## tetragonal yttrium oxide chloride (space group P4/nmm), Sr_Y defect, site fraction 1/8
DFT-r2SCAN results
M_tot per cell: 0.999 μ_B
maximum local spin moment: 0.128 μ_B

## ScCl3, Te substituting for Cl in a sheet, 1 in 24
r²SCAN+D3(BJ) results
M_tot per cell: 1 μ_B
maximum local spin moment: 0.506 μ_B

## monoclinic MgNiO2 (space group C2/m), H_i^{0} defect, 24-site supercell
DFT-PBE results
remark: doubtful
M_tot per cell: 5 μ_B
maximum local spin moment: 1.446 μ_B

## rutile hafnium(IV) oxide, N_O defect, site fraction 1/16
LAK results
M_tot per cell: 1 μ_B
maximum local spin moment: 0.563 μ_B

## GeSi3O8 (space group C2), neutral Cu interstitial, 24-atom cell
PBEsol+U results
M_tot per cell: 1 μ_B
maximum local spin moment: 0.306 μ_B

## Ga8Se7S (space group P3m1), As substituting for Se (site 4 of 7), 14.3% As
r²SCAN+rVV10 results
remark: doubtful
M_tot per cell: 0.102 μ_B
maximum local spin moment: 0.024 μ_B

## trigonal ordered Al0.5In0.5CuO2 (space group P-3m1), V_In^{0} defect, 32-site supercell
DFT-PBE results
M_tot per cell: 3 μ_B
maximum local spin moment: 0.211 μ_B

## monoclinic AsPN2F4 (space group Cm), O_N defect (site 1 of 2), site fraction 1/6
DFT (LDA) results
M_tot per cell: 1 μ_B
maximum local spin moment: 0.200 μ_B